Computed values

- rhombohedral Mg2Pt3Ge [R-3m, #166]: DFT (r2SCAN) principal EFG component Vzz at the Pt site 22.9 ×10²¹ V/m², (Vxx − Vyy)/Vzz at the Pt site 0.89
- RbOsO4 [I41/a]: DFT (r2SCAN) principal EFG component Vzz at the Os site -14.0 ×10²¹ V/m², (Vxx − Vyy)/Vzz at the Os site 0.00
- triclinic GaPSe3S [P1, #1]: r²SCAN+rVV10 Ga rms displacement from equilibrium along a, ⟨u_a²⟩^(1/2), at 298 K 0.106 Å, rms vibrational amplitude of Ga in the b direction at 298 K 0.108 Å, rms vibrational amplitude of gallium in the c direction at 298 K 0.105 Å, P rms displacement from equilibrium along a, ⟨u_a²⟩^(1/2), at 298 K 0.097 Å, rms vibrational amplitude of P in the b direction at 298 K 0.099 Å, rms vibrational amplitude of phosphorus in the c direction at 298 K 0.094 Å
- amorphous Al0.8La0.2O1.5: r²SCAN+U with HSE06's shift (remark: a learned potential made the glass) computed optical band gap (Tauc) 5.897 eV, refractive index n at λ = 633 nm 1.760
- tetragonal K3Cu2CoF9 [P4/mmm, #123]: hybrid DFT (HSE06) largest sphere-integrated Co moment magnitude 2.64 Bohr magnetons, largest sphere-integrated Cu moment magnitude 0.86 Bohr magnetons
- rhombohedral Na4HgP2 [R-3m, #166], La(Hg) defect: DD-RSH-CAM (remark: further charges may be stable) donor level (0/+1) above Ev 1.62 eV, donor level (0/+1) below Ec 0.49 eV, acceptor level (−1/0) above Ev 1.73 eV, acceptor level (−1/0) below Ec 0.38 eV
- hexagonal ZrCo2 [P63/mmc, #194]: r²SCAN+SOC MAE per unit volume -1.68 MJ/m³, E_MAE -0.22 meV per magnetic atom
- tetragonal Gd2OsIrP2O2 [P-4m2, #115]: DFT (r2SCAN) Os quadrupolar coupling magnitude 258 MHz, maximum osmium nuclear quadrupole resonance (NQR) frequency 129 MHz, principal EFG component Vzz at the Ir site 17.7 ×10²¹ V/m², (Vxx − Vyy)/Vzz at the Ir site 0.00, Ir quadrupolar coupling magnitude 350 MHz, maximum iridium nuclear quadrupole resonance (NQR) frequency 175 MHz
- In4SnS4 [Pa-3], neutral In vacancy, site 24d at 0.03 0.57 0.73, In-rich: r²SCAN+rVV10 (remark: ends as Sn on In's site beside a vacancy of Sn) total magnetic moment change ΔM 1 Bohr magnetons
- monoclinic CaIrGe [P21/c, #14], Mössbauer hyperfine parameters of 193Ir: DFT (r2SCAN) ΔEQ(Ir) 3.10 mm/s, principal EFG component Vzz at the Ir site 18.0 ×10²¹ V/m², (Vxx − Vyy)/Vzz at the Ir site 0.87
- tetragonal CrRuIr2 [P4/mmm, #123]: r²SCAN+SOC MAE per unit volume -6.41 MJ/m³, E_MAE -2.2 meV per magnetic atom
- vertical bismuth oxyiodide/hafnium nitride iodide heterostructure of monolayers: HSE06 with a spin-orbit shift (remark: unreliable, as it has next to no gap) computed band gap Eg of HfNI 1.367 eV, computed band gap Eg of BiOI 1.938 eV